{"compound": "Cu3N", "space_group": "Pm-3m", "system": "Cl substituting for N, 1 in 8", "method": "hybrid DFT (HSE06)", "calculated largest energy gap near the Fermi level [eV]": 1.035, "calculated energy separation between the highest filled and lowest empty states [eV]": 1.035, "measured": "undoped Cu3N (anti-ReO3, Pm-3m): optical gap 1.92 eV (UV-vis absorption)"}
{"compound": "C15 TiCo2", "space_group": "Fd-3m", "system": "Cu substituting for Co, 1 in 16", "method": "SevenNet-0 (machine-learned potential)", "energy of substitution [eV]": 0.6}
{"compound": "LuLaO2", "space_group": "R-3m", "method": "SevenNet-l3i5 (machine-learned potential)", "ΔEf [eV/atom]": -2.9}
{"compound": "V3Mo8", "space_group": "C2/m", "method": "SevenNet-l3i5 (machine-learned potential)", "Hill shear modulus [GPa]": 43.84, "Hill-averaged Young's modulus [GPa]": 124.3, "Poisson's ratio (Hill)": 0.418, "polycrystalline longitudinal elastic wave velocity vl [km/s]": 5.845, "shear sound speed (polycrystalline) [km/s]": 2.191, "ΘD (elastic) [K]": 298.7}